Simulation summary

Within r²SCAN on HSE06 geometries, the carbon–tantalum complex (C_O–Ta_Hf) in monoclinic HfO2 (P2_1/c) (charge +2, spin 1/2, on the O site with 3 Hf at a mean 2.08 Å, about C1 symmetry, nucleus: Hf with 7 O at 2.04 to 2.30 Å, 3.07 Å from the atom with the most spin) (remark: hardly checked against measurements for such a metal; the isotropic part lacks core polarization) is found to have an isotropic ¹⁷⁷Hf hyperfine coupling a of 13.8 MHz and an axial ¹⁷⁷Hf hyperfine coupling b (A∥ = a + 2b) of 0.94 MHz.